Calculated properties

tantalum boride TaB (space group Cmcm); AM05; N(E) within ~0.2 eV of EF 0.213 states/eV per atom; mean Fermi speed 6.543 10⁵ m/s
Si2CGe (space group P-4m2), under 10 GPa pressure; MS-PBEl; N(E) within ~0.2 eV of EF 0.176 states/eV per atom; mean Fermi speed 4.934 10⁵ m/s
YNi2Ge2 (space group I4/mmm); LAK; N(E) within ~0.2 eV of EF 0.666 states/eV per atom
barium manganese nitride BaMnN3 (space group Cmcm); LDA (remark: doubtful: the average over energy may be far from the value at the Fermi level itself, and can even change the other way); N(E) within ~0.2 eV of EF 0.477 states/eV per atom